Simulation summary

According to r2SCAN, YZrCo2 [P4/mmm, #123] (remark: doubtful: it includes the strain energy of another functional's geometry) has an energy of formation of -0.23 eV per atom. Experimentally, HgS (phase not stated) has a formation enthalpy of -58.2 kJ/mol (298 K). At the PBEsol level, HgS [Pmmn, #59] shows an energy of formation of -0.11 eV per atom. According to r2SCAN, TaNb2Mo4W4 [C2/m, #12] has an energy of formation of -0.09 eV per atom. At the PBEsol level, La6P5S [C2/m] shows an energy of formation of -1.72 eV per atom.